an extra W atom in amorphous Ru72B28, relaxed from the largest voids, mean over sites; r2SCAN meta-GGA (remark: a learned potential made the glass); Bader charge of W at the saddle point of the lowest-barrier hop: 0.99 e; Bader volume of W at the transition state of the easiest hop: 13.2 Å³; m_W at the transition state (TS) of the lowest-barrier hop: 0.0 μB; dNN(W) at the saddle point of the lowest-barrier hop: 2.35 Å
WOCl₄ + N₂H₄ → WO(NH₂NH)Cl₃ + HCl TS (protolysis, gas phase), reaction path with spin multiplicity 1; ωB97X-D3(BJ); length of the developing hydrogen–chlorine bond: 1.45 Å; MBO of the forming H–Cl bond: 0.67